* HgNO2 (P21/c), at 6 GPa: rVV10 calculated electronic band gap 1.4 eV
* Ge4SSeTe2 (R3m), pressure: 3 GPa: DFT-r2SCAN (remark: without LO-TO splitting) top zone-centre optical mode 241 cm-1
* YWN3 (P21/m): MS0 average volume per atom 16 Å3/atom
* Ti5Al (Cmmm): TM average volume per atom 17 Å3/atom
* TbOF (P4/nmm), on the lattice of ErOF: DFT-r2SCAN magnetic moment 2.0 μB per atom
* GeSi3 (P2/m), -1.5% equibiaxial strain in (010): HISS average volume per atom 20 Å3/atom
* TiIrCuAl6 (P4mm): PBEsol+DMFT largest lasting magnetic moment of any d shell in the paramagnetic regime 0.202 Bohr magnetons, max. d-shell μ_inst 1.697 Bohr magnetons, quasiparticle mass enhancement 1.096
* Ca2PtAu5Al4 (Cmmm): DFT-PBEsol average volume per atom 19 Å3/atom
* CoPt5Ni2 (I4/mmm): HSEsol near-Fermi-level density of states (DOS, window half-width ≈ 0.4 eV) 0.329 states/eV per atom, spin polarization around the Fermi energy 10.75 %, maximum site-projected spin moment 2.452 Bohr magnetons, ΔE_mix vs. Pm-3m Co3Ni and Pm-3m Pt3Ni -228.9 meV atom⁻¹
* KNaMg2Bi2 (P4mm): DFT-r2SCAN directionally averaged hole effective mass (harmonic mean) 0.190 m₀
* Mg3Hg3Se2S4 (Cm): DFT-PBEsol shear sound speed (polycrystalline) 1.700 km/s, Debye temperature from elastic wave velocities 195.0 K
* BaZnGa2Al (I-4m2), -2% uniaxial strain along [001]: DFT (LDA) average volume per atom 21 Å3/atom
* GaAsO4 (Cmmm), using the AlAsO4 cell parameters: DFT-HSE06 calculated minimum direct band gap 3.563 eV
* VCr3W2 (Amm2): SevenNet-0 (machine-learned potential) Hill-averaged shear modulus GH 16.30 GPa, Hill-averaged Young's modulus 47.81 GPa, highest Γ-point phonon frequency of the simulation cell 227.6 cm-1, ΔE_mix vs. I4/mmm V2W and I4/mmm Cr2W -19.97 meV atom⁻¹, Poisson's ratio (Hill) 0.466, longitudinal wave velocity of the polycrystalline aggregate 4.676 km/s
* TiCuAl4 (P3m1): DFT-r2SCAN ρλ figure of merit for c-axis transport 12.79 10⁻¹⁶ Ω m²
* Ba2CaNbO6 (C2/m), -3% uniaxial strain along [100]: DFT-r2SCAN a-axis lattice constant 10.09 Å, lattice parameter b 6.027 Å, c lattice constant 6.010 Å, ρ 5.514 g/cm³, mean nearest-neighbour (NN) spacing 2.161 Å, shortest Nb nearest-neighbour distance 1.976 Å